DFT results

Crystal  Symmetry  System  Functional  Remark  Result
Y3AlSe2  Immm  (001) surface, 19.0 Å film  BLYP  doubtful: it includes the strain energy of another functional's geometry  surface formation energy 0.70 J m⁻²
double perovskite strontium aluminum niobate  -  Ir_Al defect, 1 in 4  TM  doubtful: it includes the strain energy of another functional's geometry  substitution energy 6.94 eV
ordered InP0.2As0.8  I4/mmm, no. 139  (100) facet, 7.9 Å film  WC  doubtful  density of states N(E) averaged over approximately EF ± 0.2 eV 0.487 states/eV per atom
Pt4Au5  I4/mmm, no. 139  (110) facet, 12.1 Å film  r2SCAN+D3(BJ)-ATM+SOC  doubtful  density of states N(E) averaged over approximately EF ± 0.2 eV 0.720 states/eV per atom
La13Zn2  P-1  neutral Zn vacancy, 30-atom cell, La-rich  SevenNet-0 (machine-learned potential)  -  energy of formation 0.35 eV
SrBe2N2  I4/mcm, no. 140  (100) facet, 8.4 Å film  r2SCAN  -  conduction band minimum below the vacuum level 2.62 eV
VGe2 (vanadium digermanide)  I4/mmm, no. 139  -  PBEsol+DMFT  -  calculated Eg 0.00 eV
MgCdZnSe3  P63mc, no. 186  -  r2SCAN+D3(BJ)  -  calculated smallest valence-to-conduction band gap at the same k-point 1.676 eV
ScMnGe  I4/mmm, no. 139  -  PBEsol+DMFT  -  calculated Eg 0.00 eV
PdCu3  I4/mmm, no. 139  (100) facet, 5.5 Å film  MEAM (force field)  -  surface formation energy 1.52 J m⁻²
Li5PS  P4/mmm  neutral S vacancy, 56-atom cell  r2SCAN  -  mean radial shift ⟨Δr⟩ of the defect's first neighbours (negative if inward) -0.002 Å; largest host-atom relaxation distance 0.063 Å
Cu8In3Sn  Cm, no. 8  neutral V_In defect (next to 12 Cu, 1 In and 3 Sn), 36-atom cell, from the pure elements  MACE-MPA-0 (machine-learned potential)  -  energy of formation 0.43 eV
YTi2Ga2  I4/mmm, no. 139  -  PBEsol+DMFT  -  largest lasting magnetic moment of any d shell in the paramagnetic regime 0.511 Bohr magnetons; largest instantaneous d-shell magnetic moment 1.707 Bohr magnetons; quasiparticle mass enhancement 1/Z 1.441
Zn8AgSe9  R3m, no. 160  far pair  r2SCAN  -  E(pair) − E(isolated defects) -0.127 eV
Sr2IrInO6  C2/m, no. 12  neutral V_O defect (4-fold site), 30-atom cell  HSE06  -  net magnetic moment of the simulation cell (spin only) 4 Bohr magnetons; largest atomic spin magnetic moment 1.015 Bohr magnetons
In3Te4  R-3m, no. 166  Al_In defect (site 1 of 2), 1 in 12  rVV10  -  substitution energy 0.03 eV
Au3InSb2  I4/mmm  (110) surface, 8.4 Å film  r2SCAN+SOC  -  work function 4.43 eV
ordered ZnS0.2Te0.8  Imm2, no. 44  (100) facet, 8.4 Å film  r2SCAN  -  surface formation energy 0.31 J m⁻²
Y2Se3  Fddd  (001) surface, 12.1 Å film  HSE06  -  surface formation energy 0.47 J m⁻²
ordered In0.5Al0.5P0.75Sb0.25  Cm, no. 8  -  PBEsol  -  hole effective mass (harmonic mean over directions) 0.193 mₑ
ScB4  P4/mbm, no. 127  Nb_Sc defect, 1 in 8  r2SCAN  -  density of states N(E) averaged over approximately EF ± 0.4 eV 0.145 states/eV per atom
CsCo2P2  I4/mmm  (100) surface, 12.7 Å film  PBEsol  -  surface formation energy 1.16 J m⁻²
Au5Zn2Al2  C2/m  -  PET-OMAD-S (machine-learned potential)  -  softest optical mode frequency at q = 0 (negative if unstable) 31.33 cm^-1
LaTa2N4  Cmcm, no. 63  -  r2SCAN  -  unit cell dimension a 3.194 Å; lattice parameter b 10.32 Å; lattice constant c 10.56 Å